Computed values

At the r2SCAN molecular dynamics level, the recoil ejection of HfCl4 from the surface of surface of amorphous HfO2, initially bare, where 7.5 O per nm² are each replaced by 2 Cl (outward-normal kick to the whole HfCl4 group incl. shared ligands, 2 Hf-Cl and 1 Cl-Hf bonds to the surface, Hf 1.39 Å below the highest atom, 1.19 nm² cell, 0 K, single trajectory at 5.693 eV recoil) (remark: a learned potential made the glass) shows a rise in potential energy 251.04 fs into the simulation of 2.09 eV, a rise in potential energy 299.03 fs into the simulation of 1.99 eV, a rise in potential energy 353.03 fs into the simulation of 2.25 eV, a rise in potential energy 410.03 fs into the simulation of 2.43 eV, a rise in potential energy 470.03 fs into the simulation of 2.55 eV and a rise in potential energy 536.03 fs into the simulation of 2.76 eV. At the r2SCAN molecular dynamics level, the recoil ejection of Si from the surface of chlorine-terminated silicon (100) in the 2×1 reconstruction (one Cl at each end of every dimer) (θ = 0° kick along the outward normal to Si, 13.44 eV, anchored by 4 Si-Si bonds, 3.15 Å below the highest atom, 1.18 nm² cell, 0 K, single trajectory) shows a rise in potential energy 203.5 fs into the simulation of 11.37 eV.